According to DFT (LDA), HfTe (space group P4/nmm) (+2.4% biaxial strain in the (001) plane) has a V/N of 23.1 A^3/atom.